Formula  Symmetry  System  Method  Remark  Result
CoPtO2  R-3m  -  r2SCAN + Boltzmann transport  this method missed its lab check  electrical resistivity due to phonon scattering at 373 K, current along a 3.05 μΩ cm; c-axis phonon-limited resistivity at 373 K 6670 μΩ cm; phonon-limited electrical resistivity at 373 K, averaged over directions 4.58 μΩ cm
InNi₂Lu₂  #65  a < b setting  r2SCAN + Boltzmann transport  this method missed its lab check  electrical resistivity due to phonon scattering at 373 K, current along a 13.1 μΩ cm; phonon-limited electrical resistivity along b at 373 K 42.7 μΩ cm; c-axis phonon-limited resistivity at 373 K 15.8 μΩ cm; phonon-limited electrical resistivity at 373 K, averaged over directions 18.4 μΩ cm